At the r2SCAN+rVV10 level, C2H6/a-SiO2 with 4.1 surface OH groups per nm² (molecularly adsorbed at 0.69 per nm²) (remark: one small patch, and a learned potential made the glass; the surface is metastable, as it has a lower form) shows a deformation energy of the surface of 0.00 eV, a deformation energy of the adsorbate of 0.00 eV, an interaction energy of the deformed adsorbate and surface of -0.36 eV and a nonlocal dispersion term of the adsorption energy of -0.19 eV. At the r2SCAN+rVV10 level, AlMe2Cl adsorbed on a free monolayer of h-BN (coverage 0.74 per nm², intact) shows a deformation energy of the surface of 0.23 eV, a deformation energy of the adsorbate of 0.26 eV, an interaction energy of the deformed adsorbate and surface of -1.10 eV and a nonlocal dispersion term of the adsorption energy of -0.31 eV. At the r2SCAN+rVV10 level, ZrCl4 on fluorinated m-HfO2(001) (7.6 bridging F/nm²) (molecularly adsorbed at 0.95 per nm²) (remark: one of several forms of this termination; the surface is metastable, as it has a lower form) shows a deformation energy of the surface of 0.94 eV, a deformation energy of the adsorbate of 1.24 eV, an interaction energy of the deformed adsorbate and surface of -4.71 eV, a nonlocal dispersion term of the adsorption energy of -0.57 eV, a zero-point energy change on adsorption of 0.03 eV and a highest harmonic wavenumber of the adsorbate of 414 cm-1. At the r2SCAN+rVV10 level, Sn(OMe)4 adsorbed on hydroxylated α-Al2O3(0001), with 15.3 bridging OH per nm² (molecularly adsorbed at 0.73 per nm²) shows a deformation energy of the surface of 0.70 eV, a deformation energy of the adsorbate of 1.52 eV, an interaction energy of the deformed adsorbate and surface of -4.30 eV and a nonlocal dispersion term of the adsorption energy of -0.65 eV. At the r2SCAN+rVV10 level, Ru(EtCp)2 adsorbed on TiN(111), with a full layer of O in the places of the next N (molecularly adsorbed at 0.68 per nm²) (remark: an idealized termination; a bond of the surface opens) shows a deformation energy of the surface of 1.65 eV, a deformation energy of the adsorbate of 0.35 eV, an interaction energy of the deformed adsorbate and surface of -3.20 eV and a nonlocal dispersion term of the adsorption energy of -0.62 eV. At the r2SCAN+rVV10 level, CF3COOH/Ru(0001), clean surface (molecularly adsorbed at 0.99 per nm²) shows a deformation energy of the surface of 0.08 eV, a deformation energy of the adsorbate of 2.86 eV, an interaction energy of the deformed adsorbate and surface of -4.35 eV and a nonlocal dispersion term of the adsorption energy of -0.48 eV. According to r2SCAN+rVV10, ZrCp(NMe2)3 adsorbed on Si(100)-(2×1), with one H on each dimer atom (coverage 0.85 per nm², intact) has a deformation energy of the surface of 0.01 eV, a deformation energy of the adsorbate of 0.02 eV, an interaction energy of the deformed adsorbate and surface of -0.68 eV and a nonlocal dispersion term of the adsorption energy of -0.54 eV. According to r2SCAN+rVV10, SiH2Cl2/a-InGaZnO4 with 6.9 surface OH groups per nm² (molecularly adsorbed at 0.86 per nm²) (remark: one small patch, and a learned potential made the glass; the surface is metastable, as it has a lower form; at best metastable, as a reacted form is lower in r2SCAN+rVV10) has a deformation energy of the surface of 0.74 eV, a deformation energy of the adsorbate of 1.36 eV, an interaction energy of the deformed adsorbate and surface of -3.21 eV, a nonlocal dispersion term of the adsorption energy of -0.38 eV, a zero-point energy change on adsorption of 0.04 eV and a highest harmonic wavenumber of the adsorbate of 2284 cm-1. According to r2SCAN+rVV10, RuCpEt(CO)2 adsorbed on β-Si3N4(0001) with 6.0 F and 6.0 NH per nm² (molecularly adsorbed at 0.67 per nm²) has a deformation energy of the surface of 0.02 eV, a deformation energy of the adsorbate of 0.03 eV, an interaction energy of the deformed adsorbate and surface of -0.76 eV and a nonlocal dispersion term of the adsorption energy of -0.46 eV.